Q: What does r2SCAN+rVV10 give for an isolated F adatom on Ru(0001)?
A: The hcp versus fcc hollow energy difference, hcp minus fcc is 0.058 eV.